Calculated properties

Al1 Cu1 In4 Se8 (space group P-42m); MGGAC; electron band mass: 0.20 m0